Computed values

| Formula | Symmetry | System | Functional | Remark | Result |
|---|---|---|---|---|---|
| (010) surface of fluorinated β-Ga₂O₃, 11.6 F atoms/nm² | - | ligand transfer F* + TiCl4 → Cl* + TiFCl3, which hands Cl to a top Ga atom (originally bonded to 3 F and 2 O; already with 2 Cl in place of as many F), lateral cell area of 1.37 nm² | r2SCAN+rVV10 | not checked against measurements; the ligand ends on another atom; the surface is metastable, as it has a lower form | reaction energy (from the separated reactants to the separated products) -0.54 eV |
| polar orthorhombic (Pca21) Hf0.75Zr0.25O2 with Si on 6.25% of the cation sites | - | stress-free, one quasi-random Hf23Zr7Si2O64 cell | GGA-PBEsol | not checked against measurements | lattice constant a 5.272 Å; lattice constant b 4.995 Å; lattice constant c 5.022 Å |
| initially clean Mo(110) surface with Br at a coverage of 7.2 × 10¹⁴ cm⁻² | - | recoil ejection of MoBr from the surface, MoBr with its shared ligands kicked outward normal to the surface, its Mo bonded to 10 surface Mo and 1 surface Br atoms, its Br atoms making 2 bonds to surface Mo, Mo 2.07 Å under the uppermost atom, 0.84 nm², 0 K | RPBE on r2SCAN geometries | the same calculation in r2SCAN missed its lab check on differences between elements' cohesive energies | frozen-atom removal energy (to take neutral MoBr far away with every atom frozen) 7.21 eV |
| wurtzite GaN | P63mc | Sc on Ga's site next to a vacancy of Ga, charge -1, spin 1, about Cs symmetry, nucleus: N with 2 Ga at 1.85 Å and 1 Sc at 1.97 Å, 3.4 Å from the atom with the most spin | r2SCAN on HSE06 geometries | - | quadrupole coupling eQVzz/h of ¹⁴N 1.67 MHz; net spin on the atom (in its Voronoi cell) 0.111 electrons |